Compound & Symmetry & Case & Theory & Remark & Result & experimental value \\
\hline
AlGa2LuO6 & No. 146 & - & LAK & doubtful: it includes the strain energy of another functional's geometry & formation energy from the elements -2.87 eV atom⁻¹ & - \\
normal spinel TiFe2O4 & - & - & GGA-PBEsol & - & elastic stiffness constant C44 53.17 GPa; highest spin magnetic moment among all atomic sites 3.348 μB; Poisson's ratio (Hill) 0.375; longitudinal acoustic velocity (polycrystalline average) 7.223 km s⁻¹; transverse acoustic velocity v_T in polycrystalline form 3.227 km s⁻¹; Debye temperature from elastic constants 494.0 K & longitudinal speed of sound 5.68 km/s (spinel, polycrystal), transverse speed of sound 2.33 km/s (spinel, polycrystal); TiFe2O4 (phase not stated): ordered moment 4.2 μB (for Fe, 4.2 K) \\
Nb3Ta3CN5 & No. 8 & - & GGA-PBE & doubtful: it includes the strain energy of another functional's geometry & formation energy from the elements -1.03 eV atom⁻¹ & - \\
ordered Si0.25Ge0.75O2 & No. 12 & - & GGA-PBE & - & average nearest-neighbor distance at the 6-coordinate Si site 1.825 Å & - \\
SrSi2 & No. 191 & - & PBE+D3(BJ) & without LO-TO splitting & top zone-centre optical mode 424 cm-1 & - \\
Al & No. 229 & - & rev-vdW-DF2 & - & DOS near E_F (about ±0.2 eV) 0.426 states/eV per atom; average Fermi velocity 16.40 10⁵ m/s & - \\
ordered WSe1.5Te0.5 & No. 156 & - & r2SCAN+D3(BJ) & - & lattice parameter along the a axis 3.355 Å; c-axis length 13.34 Å; mass per unit volume 9.351 g cm⁻³; ⟨d_NN⟩ 2.566 Å & - \\
ordered PbZr0.5Ti0.5O3 & No. 25 & - & GGA-PBEsol & - & theoretical electronic band gap 2.26 eV & - \\
Sn2CSi5 & No. 35 & uniaxially strained by -1.5% along [010] & PBE0 & doubtful: the k-points may have missed a band edge, or a crossing of bands & theoretical electronic band gap 0.39 eV & - \\
vacancy-ordered double perovskite Rb2SnBr6 & Fm-3m & -1.5% biaxial strain in the (110) plane & DFT-LDA & - & average volume per atom 29.4 Å³ per atom & - \\
ordered W0.5Mo0.5SbCl & No. 187 & - & PET-OMat-S (machine-learned potential) & doubtful: it includes the strain energy of another functional's geometry & formation energy from the elements 0.02 eV atom⁻¹ & - \\
PbSi2C2Sn & P3m1 & - & rev-vdW-DF2 & - & DOS near E_F (about ±0.2 eV) 0.289 states/eV per atom & - \\